Computed values

When LiTaIrAl (F-43m) is calculated with HSE06, the computed E_g (direct) is 2.055 eV. We ran PBEsol on Rh3PtAl4 (Pmmm) (under an applied pressure of 3 GPa) (remark: without LO-TO splitting) and found that its highest phonon wavenumber at q = 0 (without LO–TO splitting) is 344 1/cm. We ran LDA on MgCdZnSe3 (P63mc) and found that its volume per atom is 25 Å³ per atom. When AlBN2 (R3m) (-0.75% uniaxial strain along [0001]) is calculated with r2SCAN, the energy difference ΔE with respect to the unstrained lattice is 1.064 meV atom⁻¹ and the axial stress under uniaxial loading (tensile positive) is -5.243 GPa. When Cu2In (I4/mmm) is calculated with r2SCAN, the basal-plane resistivity scaling figure of merit (ρ_0λ) is 8.773 10⁻¹⁶ Ω m² and the out-of-plane (c-axis) ρλ product is 13.39 10⁻¹⁶ Ω m². When LiVO3 (lithium metavanadate) (Cm) is calculated with r2SCAN+D3(BJ)-ATM, the volume per atom is 15 Å³ per atom. When P2S (C2/m) is calculated with r2SCAN+D3(BJ) (remark: doubtful: two programs disagree under rVV10), the lattice parameter along the a axis is 10.81 Å and the unit-cell edge length c is 8.833 Å. When BaSrCa2Li (P4/mmm) is calculated with PET-OMat-S (machine-learned potential), the isotropic shear modulus μ (Hill approximation) is 6.81 GPa, the E_VRH is 17.35 GPa, the elastic constant C11 is 25.48 GPa, the elastic constant C12 is 7.31 GPa, the elastic constant C13 is 6.46 GPa and the elastic constant C33 is 24.20 GPa.